Simulation summary

VWC2 [Pmm2], -4.5% biaxial strain in the (001) plane | r2SCAN | longest distance from W to its first shell of neighbours: 2.156 Å | strain normal to the (001) plane: 3.007 %
orthorhombic WMo2ReS8 [Pmm2], uniaxial strain ε = +2.4% along [010] | rev-vdW-DF2 | longest distance from W to its first shell of neighbours: 2.413 Å | mean transverse strain: -0.126 %
Ta4WTiC6 [C2/m], -1.2% biaxial strain in the (100) plane | r2SCAN | longest distance from W to its first shell of neighbours: 2.234 Å | strain normal to the (100) plane: 0.871 %
monoclinic SnWO5 [Pm], +2.25% biaxial strain parallel to (010) | r2SCAN | longest distance from W to its first shell of neighbours: 2.090 Å | strain normal to the (010) plane: -0.641 %
orthorhombic Ti2W5 [Fmmm], uniaxial strain ε = +1% along [100] | PBEsol | longest distance from W to its first shell of neighbours: 2.744 Å | mean transverse strain: -0.289 %
orthorhombic ordered W0.25Mo0.75Te2 [Imm2], uniaxial strain ε = +1.2% along [001] | rev-vdW-DF2 | longest distance from W to its first shell of neighbours: 2.742 Å | mean transverse strain: -0.238 %
W4Se5Te3 [Cm], +0.8% biaxial strain in the (100) plane | PBE+D3(BJ) | longest distance from W to its first shell of neighbours: 2.729 Å | strain normal to the (100) plane: -0.333 %
orthorhombic TaW2MoS8 [Pmm2], uniaxial strain ε = -1% along [100] | r²SCAN+rVV10 | longest distance from W to its first shell of neighbours: 2.421 Å | mean transverse strain: 0.184 %